compound & system & theory & remark & average bond length for the stretching mode [Å] \\
\hline
amorphous SiO2 with a surface OH density of 4.1 nm⁻² & band of the antisymmetric C-H stretch of CH3 bonded to N (the lower in wavenumber of 2 such; 2 modes per cell) at the reacting site before the step O-H* + (O)2Hf(C5H5)(NMe2)* → (O)3Hf(C5H5)* + HNMe2 (earlier: HfCp(NMe2)3 binds at O-H and loses NMe2 as HNMe2, then the grafted group loses NMe2 as HNMe2 to another O-H), 1.5 nm² cell & rev-vdW-DF2 & one small patch, and a learned potential made the glass & 1.108 \\